Simulation summary

Compound  Space group  Case  Method  Surface energy [J/m2]
In3Ga2Sb5  C2  (100) surface, 10.1 Å film  DFT-PBEsol  0.6